Crystal  Symmetry  Method  Bulk modulus [GPa]
TiCuAl  P4/nmm, tetragonal  MACE-MPA-0 (machine-learned potential)  130
MgSc2Ni  P4/mmm  PBEsol  65
MgV2Ga4  I4/mmm  HSE06  120
In6LuScO2  Fm-3m, cubic  PBEsol  70
Sn2PtSe6  P-31m, trigonal  rVV10  35
Ni5As  Cmmm, orthorhombic  PBEsol  218
Ba2Zn4AlGaIn2  Amm2, orthorhombic  PBEsol  51
InB2AlN4  I-4, tetragonal  MACE-MPA-0+D3(BJ) (machine-learned potential)  216
Ga2AlPAs2  I-4m2  BEEF-vdW  66
YSi2NbO8  I-4m2  PET-OMAD-S (machine-learned potential)  200
ZrPtGe  P63mc, hexagonal  PET-OMAD-S (machine-learned potential)  148
Hf2ZnGa  P4/mmm, tetragonal  PET-MAD-S 1.6 (machine-learned potential)  109